Simulation summary

ZrAlN₂ [P-3m1], C substituting for N (C(N)), 5.56% C-doped / GGA-PBE / N(E) within ~0.4 eV of E_F 0.244 states/eV per atom
ordered Sn₀.₂Si₀.₃Ge₀.₅ [Cm] / GGA-PBE / N(E) within ~0.4 eV of E_F 0.074 states/eV per atom
VMoN₂ [P6₃/mmc] / r²SCAN / N(E) within ~0.4 eV of E_F 0.283 states/eV per atom
ordered Hf₀.₅Ti₀.₅N [P4/mmm], Na substituting for Hf (Na(Hf)), sublattice concentration 1/8 / GGA-PBEsol / N(E) within ~0.4 eV of E_F 0.378 states/eV per atom
TaSi4C5 [P3m1] / GGA-PBE / N(E) within ~0.4 eV of E_F 0.213 states/eV per atom
ordered TiTa₀.₅Nb₀.₅Si₄ [Cm] / vdW-DF2 / N(E) within ~0.4 eV of E_F 0.390 states/eV per atom
CaSiGe [R3m] / r²SCAN / N(E) within ~0.4 eV of E_F 0.218 states/eV per atom
InAl₅As₆ [P-3m1], Pb substituting for Al (Pb(Al)) (site 2 of 3), 20% Pb-doped / GGA-PBEsol / N(E) within ~0.4 eV of E_F 0.347 states/eV per atom
Nb2Ti2C3N [I4/mmm] / GGA-PBEsol / N(E) within ~0.4 eV of E_F 0.330 states/eV per atom / ΔH_mix relative to NbTiN₂ (P4/mmm) and NbTiC₂ (P4/mmm) -29.91 meV/atom
Ta₃VW₂N₆ [Pmm2], O substituting for N (O(N)) (next to 4 Ta and 2 W), 8.33% O-doped / r²SCAN / N(E) within ~0.4 eV of E_F 0.395 states/eV per atom
ordered W₀.₈Mo₀.₂N [Amm2], S substituting for N (S(N)) (site 3 of 5), 10% S-doped / DFT-LDA / N(E) within ~0.4 eV of E_F 0.480 states/eV per atom
anti-NiAs-type NbN, Ta substituting for Nb (Ta(Nb)), 25% Ta-doped / LAK / N(E) within ~0.4 eV of E_F 0.164 states/eV per atom